Computed values

Within rev-vdW-DF2//r²SCAN+rVV10, bis(ethylcyclopentadienyl)ruthenium adsorbed on a full inhibitor layer of butanethiol (bound by BuSH → C4H9S* + ½ H2; 5.3 per nm²) on W(110) + (2×1)-O(3-fold hollow) at θ = 1/2 (simulation cell cross-section 1.70 nm²) (remark: not checked against measurements) is found to have a ΔE$_{ads}$ for the molecularly adsorbed state (negative = stable) of -0.54 eV. Tetrakis(dimethylamido)hafnium adsorbed on a full inhibitor layer of 1,2-ethanedithiol (bound by ethanedithiol → C2H5S2* + ½ H2; 3.2 per nm²), less one molecule per cell, on pristine Ru(0001) (simulation cell cross-section 1.57 nm²) was studied in optB88-vdW//r²SCAN+rVV10 (remark: not checked against measurements), where its ΔE$_{ads}$ for the molecularly adsorbed state (negative = stable) equals -1.28 eV. (1-ethyl-1,4-cyclohexadiene)(ethylbenzene)ruthenium adsorbed on native cobalt oxide, modelled as wurtzite CoO(0001) with 5.7 bridging OH/nm² (simulation cell cross-section 1.40 nm²) was studied in optB88-vdW//r²SCAN+rVV10 (remark: not checked against measurements; crowded by its periodic images; this method nearly closes the oxide's gap), where its ΔE$_{ads}$ for the molecularly adsorbed state (negative = stable) equals -1.16 eV. H2 adsorbed on Cu2O(100) with 5.6 bridging OH per nm² (a model of copper's native oxide), carrying the product of Ru(chd)(CO)3 → Ru(chd)(CO)2* + CO (simulation cell cross-section 1.43 nm²) was studied in r²SCAN+rVV10 (remark: not checked against measurements), where its ΔE$_{ads}$ for the molecularly adsorbed state (negative = stable) equals -0.11 eV. Bis(ethylbenzene)molybdenum adsorbed on dried non-crystalline SiO$_2$ featuring exposed, strained Si sites and free OH groups at an areal density of 1.4 nm⁻² (simulation cell cross-section 1.45 nm²) was studied in r²SCAN+rVV10 (remark: not checked against measurements; one patch of a glass that a learned potential made; the slab has a lower form), where its ΔE$_{ads}$ for the molecularly adsorbed state (negative = stable) equals -1.09 eV. Within r²SCAN+rVV10, bis(ethylcyclopentadienyl)ruthenium adsorbed on a full inhibitor layer of imidazole (bound by imidazole → C3H3N2* + ½ H2; 6.1 per nm²) on pristine Cu(111) (simulation cell cross-section 1.48 nm²) (remark: not checked against measurements) is found to have a ΔE$_{ads}$ for the molecularly adsorbed state (negative = stable) of -0.68 eV. (1-ethyl-1,4-cyclohexadiene)(ethylbenzene)ruthenium adsorbed on bare amorphous Al$_2$O$_3$ surface (simulation cell cross-section 1.11 nm²) was studied in r²SCAN+rVV10 (remark: crowded by its periodic images; includes a rearrangement of the surface; one patch of a glass that a learned potential made), where its ΔE$_{ads}$ for the molecularly adsorbed state (negative = stable) equals -1.79 eV. Within r²SCAN+rVV10, (cyclopentadienyl)tris(dimethylamido)hafnium adsorbed on a full inhibitor layer of benzotriazole (bound by benzotriazole + OH* → C6H4N3* + H2O; 4.2 per nm²) on amorphous HfO$_2$ with 6.7 OH per 100 Å² of surface (simulation cell cross-section 1.19 nm²) (remark: not checked against measurements; one patch of a glass that a learned potential made) is found to have a ΔE$_{ads}$ for the molecularly adsorbed state (negative = stable) of -0.95 eV. Within optB88-vdW//r²SCAN+rVV10, bis(ethylcyclopentadienyl)ruthenium adsorbed on a full inhibitor layer of (dimethylamino)trimethylsilane (bound by SiMe3(NMe2) → SiC5H14N* + ½ H2; 1.9 per nm²), less one molecule per cell, on bare Ir(111) (1.59 nm² cell) (remark: not checked against measurements) is found to have a ΔE$_{ads}$ for the molecularly adsorbed state (negative = stable) of -1.44 eV. Dicarbonyl(cyclopentadienyl)(ethyl)ruthenium adsorbed on a full inhibitor layer of acetylacetone (enol) (bound by Hacac → C5H7O2* + ½ H2; 3.4 per nm²) on bare TiN(100) (1.78 nm² cell) was studied in rev-vdW-DF2//r²SCAN+rVV10 (remark: not checked against measurements; its electronic state is in doubt), where its ΔE$_{ads}$ for the molecularly adsorbed state (negative = stable) equals -0.44 eV. Tetrakis(dimethylamido)hafnium adsorbed on a full inhibitor layer of pyridine (bound by pyridine → C5H4N* + H*; 2.0 per nm²), less one molecule per cell, on amorphous MoO$_3$, OH coverage 4.1 nm⁻² (native MoOx model) (simulation cell cross-section 1.46 nm²) was studied in r²SCAN+rVV10 (remark: not checked against measurements; one patch of a glass that a learned potential made), where its ΔE$_{ads}$ for the molecularly adsorbed state (negative = stable) equals -1.38 eV. Within HSE06-D3(BJ)//r²SCAN+rVV10, bis(ethylbenzene)molybdenum adsorbed on (0001)-oriented 4H-SiC whose topmost Si atoms each carry one chemisorbed H (simulation cell cross-section 0.98 nm²) (remark: not checked against measurements; a structure isn't fully relaxed; crowded by its periodic images; on the hexagonally stacked one of this polytype's two terraces) is found to have a ΔE$_{ads}$ for the molecularly adsorbed state (negative = stable) of -0.94 eV. H2 adsorbed on MoO$_2$(acac)2-exposed amorphous TiO$_2$ (4.1 OH·nm⁻²) carrying O-MoO$_2$(acac)* from reaction with O-H*, with Hacac released (simulation cell cross-section 1.46 nm²) was studied in ωB97M-V//r²SCAN+rVV10 (remark: not checked against measurements; one patch of a glass that a learned potential made; the precursor's own reaction is doubtful), where its ΔE$_{ads}$ for the molecularly adsorbed state (negative = stable) equals -0.14 eV. MoCl5 adsorbed on a full inhibitor layer of thiophene (bound by thiophene → C4H4S*; 2.6 per nm²) on pristine Mo(110) (simulation cell cross-section 1.54 nm²) was studied in rev-vdW-DF2//r²SCAN+rVV10 (remark: not checked against measurements), where its ΔE$_{ads}$ for the molecularly adsorbed state (negative = stable) equals -2.07 eV. Bis(ethylcyclopentadienyl)ruthenium adsorbed on bare cubic TaN(100), distorted (1.54 nm² cell) was studied in optB88-vdW//r²SCAN+rVV10 (remark: not checked against measurements; a structure isn't fully relaxed; its electronic state is in doubt; the ideal slab's distortion is peculiar to this cell), where its ΔE$_{ads}$ for the molecularly adsorbed state (negative = stable) equals -1.09 eV. Within r²SCAN+rVV10, bis(cyclopentadienyl)ruthenium adsorbed on adsorbate-free (010) face of NiSi (Miller indices referred to the Pnma cell with b shortest) (simulation cell cross-section 1.13 nm²) (remark: not checked against measurements; the adsorbed molecule has a nearly broken bond; the slab has a lower form) is found to have a ΔE$_{ads}$ for the molecularly adsorbed state (negative = stable) of -2.31 eV. Within rev-vdW-DF2//r²SCAN+rVV10, H2 adsorbed on a full inhibitor layer of acetic acid (bound by AcOH + OH* → C2H3O2* + H2O; 3.8 per nm²) on amorphous-like RuO$_2$ layer on Ru(0001) with 3.8 surface OH per nm² (modelling Ru's native oxide) (simulation cell cross-section 1.57 nm²) (remark: r2SCAN+rVV10 missed its lab check on layers' densities and losses; its electronic state is in doubt; one patch of a glass that a learned potential made) is found to have a ΔE$_{ads}$ for the molecularly adsorbed state (negative = stable) of -0.13 eV. MoO2Cl2 adsorbed on GaN(0001) with 75% of the surface Ga atoms bearing OH and 25% bearing H$_2$O (simulation cell cross-section 1.05 nm²) was studied in rev-vdW-DF2//r²SCAN+rVV10 (remark: not checked against measurements; includes a rearrangement of the surface; the polar slab has an unscreened field; the slab has a lower form), where its ΔE$_{ads}$ for the molecularly adsorbed state (negative = stable) equals -1.14 eV. Tetrakis(dimethylamido)hafnium adsorbed on bare β-Mo2N(001) (simulation cell cross-section 1.44 nm²) was studied in RPBE//r²SCAN+rVV10 (remark: not checked against measurements; its electronic state is in doubt; r2SCAN+rVV10's magnetism here may be an artefact; the slab has a lower form), where its ΔE$_{ads}$ for the molecularly adsorbed state (negative = stable) equals -0.01 eV. Within optB88-vdW//r²SCAN+rVV10, MoCl5 adsorbed on a full inhibitor layer of 3-hexyne (bound by hexyne + H* → C6H11*; 2.7 per nm²) on a-WO$_3$ with 4.1 OH/nm² (W native oxide model) (simulation cell cross-section 1.46 nm²) (remark: not checked against measurements; one patch of a glass that a learned potential made) is found to have a ΔE$_{ads}$ for the molecularly adsorbed state (negative = stable) of -0.96 eV. Within optB88-vdW//r²SCAN+rVV10, bis(ethylcyclopentadienyl)ruthenium adsorbed on a full inhibitor layer of aniline (bound by aniline + OH* → C6H6N* + H2O; 3.3 per nm²), less one molecule per cell, on OH-terminated hexagonal La$_2$O$_3$(0001) at a coverage of 10.0 OH nm⁻² (simulation cell cross-section 1.20 nm²) (remark: not checked against measurements; the slab has a lower form; the surface has many forms, and lower ones may exist) is found to have a ΔE$_{ads}$ for the molecularly adsorbed state (negative = stable) of -1.15 eV. Bis(acetylacetonato)dioxomolybdenum adsorbed on pristine Pt(111) (simulation cell cross-section 1.67 nm²) was studied in rev-vdW-DF2//r²SCAN+rVV10 (remark: this method missed its lab check on desorption; its electronic state is in doubt), where its ΔE$_{ads}$ for the molecularly adsorbed state (negative = stable) equals -1.75 eV. Within r²SCAN+rVV10, MoOCl4 adsorbed on OH/H-terminated Si(100)-(2×1) (one of each per dimer, all OH on the same side of the dimer row) (simulation cell cross-section 1.18 nm²) (remark: not checked against measurements; an electron probably moves on adsorption) is found to have a ΔE$_{ads}$ for the molecularly adsorbed state (negative = stable) of -1.31 eV.